Simulation summary

formula; space group; system; theory; result
cubic RbMnCl3; -; (211) surface, a half-occupied layer of Cl termination above RbMnCl; r²SCAN+U; "height of occupied surface states above the valence-band maximum (VBM) 0.43 eV; mean in-plane tensile surface stress 0.1 N/m"
tetragonal Cu2O; I4_1/amd; (101) surface, Cu termination above Cu and O; r²SCAN; "height of occupied surface states above the valence-band maximum (VBM) 0.16 eV; mean in-plane tensile surface stress -2.8 N/m"
monoclinic ZnSe2O5; C2/c; (010) surface, 2 O termination above ZnO; r²SCAN; "height of occupied surface states above the valence-band maximum (VBM) 0.18 eV; mean in-plane tensile surface stress -0.2 N/m"
β-B2O3; Cmc21; (100) surface, ending in O over B; r²SCAN; "height of occupied surface states above the valence-band maximum (VBM) 0.29 eV; energy of the lowest unoccupied surface state below the CBM 0.97 eV; mean in-plane tensile surface stress -3.0 N/m"
tetragonal Ba5Sb3F; I4/mcm; (001) surface, a half-occupied layer of SbF termination above 2 Ba; r²SCAN+rVV10; "height of occupied surface states above the valence-band maximum (VBM) 0.11 eV; mean in-plane tensile surface stress -0.6 N/m"
rhombohedral WO3; R-3c; (10-11) surface, a half-occupied layer of O termination above O and W; r²SCAN; "height of occupied surface states above the valence-band maximum (VBM) 0.19 eV; mean in-plane tensile surface stress -1.2 N/m"
rhombohedral BaB2S4; R-3c; (10-14) surface, S termination above Ba; r²SCAN+rVV10; "height of occupied surface states above the valence-band maximum (VBM) 0.47 eV; mean in-plane tensile surface stress 0.2 N/m"
rutile MnF2; P42/mnm; (110) surface, ending in F over Mn2F2; r²SCAN+U; "height of occupied surface states above the valence-band maximum (VBM) 0.92 eV; energy of the lowest unoccupied surface state below the CBM 0.13 eV; mean in-plane tensile surface stress 0.3 N/m"
monoclinic C14H14Cl2N4Pb; P2/c; (100) surface, a half-occupied layer of Cl termination above a half-occupied layer of Pb, H, a half-occupied layer of Cl and C; r²SCAN+rVV10; "height of occupied surface states above the valence-band maximum (VBM) 0.12 eV; energy of the lowest unoccupied surface state below the CBM 0.25 eV; mean in-plane tensile surface stress 0.1 N/m"
orthorhombic SrLaCuSe3; Cmcm; (010) surface, a half-occupied layer of Sr termination above 2 Se; r²SCAN+rVV10; "height of occupied surface states above the valence-band maximum (VBM) 0.24 eV; mean in-plane tensile surface stress -0.7 N/m"
triclinic Mg2B2O5; -; (10-2) surface, O termination above O and Mg2B2O; r²SCAN; "height of occupied surface states above the valence-band maximum (VBM) 0.68 eV; energy of the lowest unoccupied surface state below the CBM 0.39 eV; mean in-plane tensile surface stress 0.9 N/m"
orthorhombic TiO(SO4); Pnma; (101) surface, O termination above 2 O and S; r²SCAN; "height of occupied surface states above the valence-band maximum (VBM) 0.80 eV; energy of the lowest unoccupied surface state below the CBM 0.13 eV; mean in-plane tensile surface stress 1.8 N/m"